Computed values

Within PBEsol, bulk diffusion of Co in fcc Rh (remark: the same calculation in r2SCAN missed its lab check) is found to have a migration barrier of the pair of substitutional Co and a vacancy on Rh sites of 1.74 eV.